{"compound": "orthorhombic ordered Sn0.4Si0.6", "space_group": "Imm2", "system": "-1% biaxial strain in the (100) plane", "method": "MACE-MPA-0 (machine-learned potential)", "strain energy [meV atom⁻¹]": 1.831, "mean in-plane normal stress in the tension-positive convention [GPa]": -1.135}
{"compound": "trigonal ordered In0.5Ga0.5P0.5Sb0.5", "space_group": "P3m1", "system": "-0.5% biaxial strain in the (0001) plane", "method": "r²SCAN+D3(BJ)", "strain energy [meV atom⁻¹]": 0.668, "mean in-plane normal stress in the tension-positive convention [GPa]": -0.745}
{"compound": "monoclinic zinc metasilicate", "space_group": "C2/m", "system": "+3% uniaxial strain along [010]", "method": "PET-MAD-S 1.6+D3(BJ) (machine-learned potential)", "strain energy [meV atom⁻¹]": 7.681, "longitudinal stress in uniaxial tension (+) or compression (−) [GPa]": 8.556}
{"compound": "trigonal PtKS6I", "space_group": "P312", "system": "+0.75% biaxial strain in the (10-10) plane", "method": "MACE-MPA-0 (machine-learned potential)", "strain energy [meV atom⁻¹]": 0.285, "mean in-plane normal stress in the tension-positive convention [GPa]": 0.201}
{"compound": "trigonal PtSnHfSe6", "space_group": "P3m1", "system": "+1% uniaxial strain along [1-100]", "method": "PBE+D3(BJ)", "strain energy [meV atom⁻¹]": 0.723, "longitudinal stress in uniaxial tension (+) or compression (−) [GPa]": 1.024}
{"compound": "Cu3Au-type Rh3Hf", "system": "-1.2% biaxial strain in the (001) plane", "method": "SevenNet-l3i5 (machine-learned potential)", "strain energy [meV atom⁻¹]": 3.303, "mean in-plane normal stress in the tension-positive convention [GPa]": -2.923}
{"compound": "trigonal ordered W0.5Mo0.5S0.5Te1.5", "space_group": "P3m1", "system": "-1.2% uniaxial strain along [1-100]", "method": "rVV10", "strain energy [meV atom⁻¹]": 1.455, "longitudinal stress in uniaxial tension (+) or compression (−) [GPa]": -1.602}
{"compound": "BaMoS4", "space_group": "I41/a", "system": "-2% uniaxial strain along [001]", "method": "PET-MAD-S 1.6+D3(BJ) (machine-learned potential)", "strain energy [meV atom⁻¹]": 1.180, "longitudinal stress in uniaxial tension (+) or compression (−) [GPa]": -0.688}
{"compound": "Li2AgHF2", "space_group": "P-3m1", "system": "-2.25% biaxial strain in the (0001) plane, other dimensions held", "method": "PBE+D3(BJ)", "strain energy [meV atom⁻¹]": 4.562, "mean in-plane normal stress in the tension-positive convention [GPa]": -3.476}
{"compound": "hexagonal cadmium sulfide", "system": "-2.4% uniaxial strain along [0001]", "method": "PBEsol", "strain energy [meV atom⁻¹]": 2.837, "longitudinal stress in uniaxial tension (+) or compression (−) [GPa]": -1.510}
{"compound": "trigonal MoTiCaO6", "space_group": "P312", "system": "+1% uniaxial strain along [0001]", "method": "r2SCAN", "strain energy [meV atom⁻¹]": 0.258, "longitudinal stress in uniaxial tension (+) or compression (−) [GPa]": 0.968}
{"compound": "tetragonal BiZrBaNaO6", "space_group": "P4/nmm", "system": "-1.5% uniaxial strain along [110]", "method": "PBE", "strain energy [meV atom⁻¹]": 2.815, "longitudinal stress in uniaxial tension (+) or compression (−) [GPa]": -3.908}
{"compound": "Li2TaNbO6", "space_group": "R-3", "system": "-1.2% biaxial strain in the (0001) plane", "method": "PET-OMAD-S (machine-learned potential)", "strain energy [meV atom⁻¹]": 2.203, "mean in-plane normal stress in the tension-positive convention [GPa]": -2.831}
{"compound": "cubic AlPtMo6", "space_group": "Pm-3", "system": "+3% uniaxial strain along [110], other dimensions held", "method": "EAM (force field)", "strain energy [meV atom⁻¹]": 16.16, "longitudinal stress in uniaxial tension (+) or compression (−) [GPa]": 10.53}
{"compound": "monoclinic TiGeSiO6", "space_group": "P2", "system": "-3% biaxial strain in the (001) plane, other dimensions held", "method": "MACE-MPA-0 (machine-learned potential)", "strain energy [meV atom⁻¹]": 20.88, "mean in-plane normal stress in the tension-positive convention [GPa]": -6.831}
{"compound": "Ga4Se3S", "space_group": "P3m1", "system": "-2.4% biaxial strain in the (0001) plane", "method": "SevenNet-l3i5+D3(BJ) (machine-learned potential)", "strain energy [meV atom⁻¹]": 10.92, "mean in-plane normal stress in the tension-positive convention [GPa]": -3.189}
{"compound": "forsterite (magnesium orthosilicate)", "space_group": "Pnma", "system": "-1.5% uniaxial strain along [100]", "method": "rigid-ion Morse (force field)", "strain energy [meV atom⁻¹]": 1.087, "longitudinal stress in uniaxial tension (+) or compression (−) [GPa]": -2.231}
{"compound": "MoSTe", "system": "2D sheet, -1% uniaxial strain along a shortest lattice vector", "method": "Stillinger-Weber (force field)", "strain energy [meV atom⁻¹]": 0.776, "σ_2D (uniaxial, tensile positive) [N/m]": -0.766}
{"compound": "tetragonal CrZr2B2", "space_group": "P4/mbm", "system": "+3% biaxial strain in the (001) plane", "method": "PET-OMat-S (machine-learned potential)", "remark": "not the ground state", "strain energy [meV atom⁻¹]": 22.94, "mean in-plane normal stress in the tension-positive convention [GPa]": 8.913}
{"compound": "monoclinic SbNb2AsO10", "space_group": "Pm", "system": "+3.6% biaxial strain in the (001) plane", "method": "PET-OMAD-S (machine-learned potential)", "strain energy [meV atom⁻¹]": 30.25, "mean in-plane normal stress in the tension-positive convention [GPa]": 10.03}
{"compound": "cubic barium titanate", "system": "+1% biaxial strain in the (001) plane", "method": "MACE-MPA-0 (machine-learned potential)", "strain energy [meV atom⁻¹]": 2.420, "mean in-plane normal stress in the tension-positive convention [GPa]": 2.896}
{"compound": "monoclinic Nb2O2F3", "space_group": "C2/c", "system": "+1% biaxial strain in the (001) plane", "method": "PBEsol", "strain energy [meV atom⁻¹]": 1.304, "mean in-plane normal stress in the tension-positive convention [GPa]": 1.783}
{"compound": "orthorhombic HgCuSBr", "space_group": "Pmma", "system": "+3% biaxial strain in the (100) plane, other dimensions held", "method": "PBE", "strain energy [meV atom⁻¹]": 9.815, "mean in-plane normal stress in the tension-positive convention [GPa]": 1.994}
{"compound": "monoclinic In2Sc5N7", "space_group": "C2/m", "system": "+1.6% biaxial strain in the (010) plane, other dimensions held", "method": "PBEsol", "strain energy [meV atom⁻¹]": 8.552, "mean in-plane normal stress in the tension-positive convention [GPa]": 7.444}
{"compound": "tetragonal Nb2Ta3Hf2C7", "space_group": "I4mm", "system": "+2% biaxial strain in the (001) plane, other dimensions held", "method": "MACE-MPA-0 (machine-learned potential)", "strain energy [meV atom⁻¹]": 22.78, "mean in-plane normal stress in the tension-positive convention [GPa]": 14.91}
{"compound": "Ta3V7Ge6", "space_group": "P-62m", "system": "+4.5% biaxial strain in the (10-10) plane", "method": "SevenNet-0 (machine-learned potential)", "strain energy [meV atom⁻¹]": 39.16, "mean in-plane normal stress in the tension-positive convention [GPa]": 8.857}
{"compound": "Ba2SnTiO6", "space_group": "P4/mmm", "system": "+1% uniaxial strain along [100], other dimensions held", "method": "rigid-ion Morse (force field)", "strain energy [meV atom⁻¹]": 0.997, "longitudinal stress in uniaxial tension (+) or compression (−) [GPa]": 2.340}
{"compound": "tetragonal B2NAs", "space_group": "P-4m2", "system": "+1% biaxial strain in the (110) plane, other dimensions held", "method": "PBEsol", "strain energy [meV atom⁻¹]": 2.851, "mean in-plane normal stress in the tension-positive convention [GPa]": 4.966}
{"compound": "RuWO5", "space_group": "Amm2", "system": "+1.5% biaxial strain in the (100) plane, other dimensions held", "method": "PET-OMat-S (machine-learned potential)", "strain energy [meV atom⁻¹]": 8.362, "mean in-plane normal stress in the tension-positive convention [GPa]": 6.263}
{"compound": "BaMnSb2", "space_group": "I4/mmm", "system": "+1% biaxial strain in the (001) plane", "method": "MACE-MPA-0 (machine-learned potential)", "strain energy [meV atom⁻¹]": 1.161, "mean in-plane normal stress in the tension-positive convention [GPa]": 0.589}
{"compound": "trigonal AlGa2In3N6", "space_group": "P3m1", "system": "+3% shear strain between [11-20] and [1-100]", "method": "GFN1-xTB (tight binding)", "strain energy [meV atom⁻¹]": 1.466, "σ_shear [GPa]": 1.127}
{"compound": "Mg3ZnO4", "space_group": "Cmmm", "system": "-3% biaxial strain in the (001) plane", "method": "PBEsol", "strain energy [meV atom⁻¹]": 20.97, "mean in-plane normal stress in the tension-positive convention [GPa]": -12.09}